Computed values

According to r2SCAN+rVV10, a vacancy of W in free-standing monolayer WSe2 (2H) under 2% biaxial compression (remark: not checked against measurements) has an E_f(q = 0), μ_W = μ(bcc W) of 5.59 eV, an energy of formation when neutral, tungsten-rich environment of 5.59 eV and an energy of formation when neutral, selenium-rich environment of 4.01 eV.

At the HSE06 level, B interstitial inside the layer of free-standing monolayer 2H-MoS₂ (remark: the same atoms are lower as another defect; not checked against measurements) shows an E_f (q = 0) vs. α-B of 3.66 eV.